DFT results

crystal	symmetry	system	functional	remark	result	measured
Mo4GaSe8	F-43m, cubic	+1% biaxial strain in the (111) plane	PBE+rVV10L	doubtful: the cells may differ in a second way, such as a distortion that only some of them made, so their differences needn't come from the stated change	magnetization M 0.08 μ_B/atom	-
stannic oxide	P3121, trigonal	-	GGA-PBEsol	-	E − E(P6222) -94.41 meV atom⁻¹	-
rocksalt gallium(III) arsenide	Fm-3m, cubic	-	GFN1-xTB (tight binding)	-	longitudinal wave velocity of the polycrystalline aggregate 3.957 km/s; polycrystalline shear wave velocity 1.842 km/s; θ_D from the mean sound velocity 228.9 K	GaAs (F-43m): longitudinal speed of sound = 5.24 km/s, transverse speed of sound = 3.35 km/s (300 K), Debye temperature = 344 K (0 K)
zincblende silicon carbide	-	-1.5% uniaxial strain along [001], other dimensions held	vdW-DF-cx	doubtful: the result may have an error that comes from the set-up or the analysis	electron band mass 0.30 m_0	unstrained SiC (cubic, F-43m): electron mass = 0.345 m_e (average mass at X valley)
CuPt-ordered GaP0.5As0.5	-	-	GFN1-xTB (tight binding)	without LO-TO splitting	top zone-centre optical mode 303 cm⁻¹	-
Ge2InGaTe5	P3m1, trigonal	-	rVV10	-	a-axis lattice constant 4.270 Å; cell length c 16.93 Å; density ρ 6.011 g/cc; average distance from each atom to its closest neighbor 2.924 Å; shortest In–neighbor distance in the first coordination shell 2.934 Å; maximum first-shell bond length around indium 3.173 Å	-
beta-silicon nitride	-	at 10 GPa	HSE06@PBE	-	calculated VBM–CBM gap 5.94 eV	Si3N4 (amorphous) at ambient pressure: band gap = 5.0 eV (298 K)
KLaHf2O6	Pmm2	-	SevenNet-l3i5 (machine-learned potential)	-	G_H 75.84 GPa; Young's modulus E in the Hill approximation 193.9 GPa; ν_VRH 0.279; longitudinal wave velocity of the polycrystalline aggregate 5.776 km/s; polycrystalline shear wave velocity 3.200 km/s; θ_D from the mean sound velocity 438.8 K	-
ordered Ga0.75Al0.25N	R-3m, rhombohedral	-	MACE-MPA-0 (machine-learned potential)	-	G_H 122.2 GPa; Young's modulus E in the Hill approximation 307.4 GPa; elastic constant C11 421.0 GPa; elastic constant C12 127.7 GPa; elastic constant C13 85.55 GPa; elastic constant C33 464.3 GPa	-
CuZnW2O8	P2	-	GGA-PBEsol	doubtful	density of states within about 0.4 eV of the Fermi energy 0.321 states/eV per atom	-
3R-molybdenum diselenide	R3m, rhombohedral	-1% biaxial strain in the (0001) plane	GFN1-xTB (tight binding)	doubtful: it relaxed to a cell whose proportions differ from the given one's by over 8%	energy relative to the unstrained structure 1.958 meV atom⁻¹; mean biaxial stress (tension positive) -1.591 GPa	-
ZrHfN2	P4/mmm	-	GGA-PBEsol	-	θ_D from the mean sound velocity 579.0 K	-